{"compound": "tetragonal ZrSi5C6", "space_group": "P-4m2, #115", "method": "HLE17", "effective mass of electrons [m₀]": 1.07}
{"compound": "monoclinic CsKPH5", "space_group": "Cm, #8", "method": "rev-vdW-DF2", "remark": "doubtful", "effective mass of electrons [m₀]": 0.86}
{"compound": "rhombohedral Al7N2P3As2", "space_group": "R3m, #160", "method": "HLE16", "remark": "doubtful: the gap is so narrow that the bands may be inverted", "effective mass of electrons [m₀]": 0.19}
{"compound": "NaLi2Rh3S6", "space_group": "R-3", "system": "+1.6% uniaxial strain along [0001]", "method": "PBEsol", "effective mass of electrons [m₀]": 0.38}
{"compound": "rhombohedral BaPdCl6", "space_group": "R-3m, #166", "method": "r2SCAN+D3(BJ)", "remark": "doubtful", "effective mass of electrons [m₀]": 0.48}
{"compound": "rhombohedral B5AlN4P2", "space_group": "R3, #146", "system": "(0001) plane strained biaxially by +0.5%", "method": "LDA", "effective mass of electrons [m₀]": 0.79}
{"compound": "triclinic C23H12F3NO6Se4", "space_group": "P-1, #2", "system": "constrained to the C23H12F3NO6S4 lattice", "method": "MS-B86bl", "remark": "doubtful", "effective mass of electrons [m₀]": 6.12}
{"compound": "trigonal Cd4HgZnTe6", "space_group": "P3m1, #156", "method": "PBEsol", "remark": "doubtful: the gap is so narrow that the bands may be inverted", "effective mass of electrons [m₀]": 0.03}
{"compound": "orthorhombic CBr2Te4", "space_group": "Pna2_1, #33", "method": "rVV10", "effective mass of electrons [m₀]": 0.39}
{"compound": "triclinic ordered GaSbTe2.5Se0.5", "space_group": "P1, #1", "method": "r2SCAN", "effective mass of electrons [m₀]": 0.65}
{"compound": "tetragonal Na4TeO5", "space_group": "I4, #79", "system": "(110) plane strained biaxially by -0.5%", "method": "HSE06", "effective mass of electrons [m₀]": 0.48}
{"compound": "tetragonal LiHg2GaTe4", "space_group": "I-4, #82", "method": "TASK", "effective mass of electrons [m₀]": 0.14}
{"compound": "orthorhombic carbon ditelluride", "space_group": "Pbcn, #60", "method": "LDA", "effective mass of electrons [m₀]": 0.50}
{"compound": "rhombohedral RaSrSTe", "space_group": "R3m, #160", "method": "HSE06", "effective mass of electrons [m₀]": 0.40}
{"compound": "monoclinic C5H8NO3PS", "space_group": "P2_1/c, #14", "system": "at a pressure of 3 GPa", "method": "rVV10", "remark": "doubtful", "effective mass of electrons [m₀]": 6.30}
{"compound": "hexagonal RbKNaSb", "space_group": "P-6m2, #187", "method": "r2SCAN", "effective mass of electrons [m₀]": 0.16}